We ran transition-state theory on r2SCAN+rVV10 on one Ne atom in normal-density amorphous SiO2 generated by bond switching (remark: this method missed its lab check on average over such films; the glass is a bond-switching model; uncertain by an order of magnitude or more; this model of silica is too open, and so too permeable; in some cells the top is approximate, as no saddle converged) and found that its dilute-gas permeability at 25 °C (log10 of the value in mol/(m s Pa), median of 5 cells) is -15.8, its dilute-gas permeability at 200 °C (log10 of the value in mol/(m s Pa), median of 5 cells) is -15.0, its dilute-gas permeability at 400 °C (log10 of the value in mol/(m s Pa), median of 5 cells) is -14.6 and its dilute-gas permeability at 900 °C (log10 of the value in mol/(m s Pa), median of 5 cells) is -14.2.